Simulation summary

Task: estimate the ωB97M-V//ωB97X-D3(BJ) result for the gas-phase protolysis Si(OCH3)4 + HBr → SiBr(OCH3)3 + CH3OH (remark: this method missed its lab check on activation energies).
Answer: ΔH‡ (298 K, singlet path, vs. separated reactants) 65.8 kJ/mol

Q: What does ωB97M-V//ωB97X-D3(BJ) give for the gas-phase protolysis SiHF3 + H2 → SiH2F2 + HF (remark: this method missed its lab check on activation energies)?
A: The ΔH‡ (298 K, singlet path, vs. separated reactants) is 253.7 kJ/mol.

Q: What does ωB97M-V//ωB97X-D3(BJ) give for the gas-phase protolysis TiF2I2 + HF → TiF3I + HI (remark: this method missed its lab check on activation energies)?
A: The ΔH‡ (298 K, singlet path, vs. separated reactants) is 24.1 kJ/mol.

Q: What does r2SCAN-D4//ωB97X-D3(BJ) give for the gas-phase protolysis Ru(MeCp)2 + HCOOH → Ru(HCOO)(MeCp) + MeCpH (MeCpH: 1-methylcyclopentadiene) (remark: the same calculation in ωB97M-V missed its lab check on activation energies; the saddle lies below the separated products)?
A: The ΔH‡ (298 K, singlet path, vs. separated reactants) is 152.7 kJ/mol.

Q: What does PBE0-D3(BJ)//ωB97X-D3(BJ) give for the homogeneous gas reaction in which SiHI2CH3 and Al(CH3)3 swap ligands to yield SiI2(CH3)2 and AlH(CH3)2 (remark: not checked against measurements)?
A: The ΔH‡ (298 K, singlet path, vs. separated reactants) is 63.2 kJ/mol.

Task: estimate the r2SCAN-D4//ωB97X-D3(BJ) result for the protolytic ligand substitution of WBr5(g) with HN(CH3)2(g) that produces W(N(CH3)2)Br4(g) and releases HBr(g) (remark: the same calculation in ωB97M-V missed its lab check on activation energies; strong spin-orbit coupling is left out).
Answer: 298 K activation enthalpy for the doublet channel measured from the separated-reactant asymptote 14.3 kJ/mol

Q: What does PBE0-D3(BJ)//ωB97X-D3(BJ) give for the gas-phase oxygen transfer IrCp + N2O → IrOCp + N2 (remark: the same calculation in ωB97M-V missed its lab check on activation energies; strong spin-orbit coupling is left out)?
A: The transition-state enthalpy relative to the separated reactants at 298 K for the triplet pathway is -117.1 kJ/mol.

Q: What does PW6B95-D3(BJ)//ωB97X-D3(BJ) (ωB97X-V for some structures) give for the insertion reaction W(CH3)6 + SiF2 → W(SiF2CH3)(CH3)5 in the gas phase (remark: the same calculation in ωB97M-V missed its lab check on activation energies)?
A: The ΔH‡ (298 K, singlet path, vs. separated reactants) is -7.4 kJ/mol.

Q: What does ωB97M-V//ωB97X-D3(BJ) give for SiH2Cl2 + CH3SH → SiH2ClSCH3 + HCl (gas-phase protonolysis) (remark: this method missed its lab check on activation energies; part of the path wasn't followed, so the barrier may be higher)?
A: The ΔH‡ (298 K, singlet path, vs. separated reactants) is 96.9 kJ/mol.

Q: What does PBE0-D3(BJ)//ωB97X-D3(BJ) give for the gas-phase ligand exchange Co(tmeda)Cl2 + SiH2I2 → Co(tmeda)ClI + SiH2ClI (tmeda: tetramethylethylenediamine) (remark: not checked against measurements)?
A: The transition-state enthalpy relative to the free reactants at 298 K for the quartet pathway is 37.1 kJ/mol.

Task: estimate the r2SCAN-D4//ωB97X-D3(BJ) result for the gas-phase addition Nb((CH3)3CN)(N(CH3)2)3 + CH3OH → Nb((CH3)3CNH)(N(CH3)2)3(CH3O) (remark: not checked against measurements).
Answer: ΔH‡ (298 K, singlet path, vs. separated reactants) 0.9 kJ/mol

Task: estimate the CCSD(T)//ωB97X-D3(BJ) result for the gas-phase silylation RuOF4 + SiHCl3 → RuO(SiCl3)F3 + HF (remark: not checked against measurements; its basis overbinds saddles with such heavy atoms, so the barrier is probably too low).
Answer: ΔH‡ (298 K, singlet path, vs. separated reactants) 129.0 kJ/mol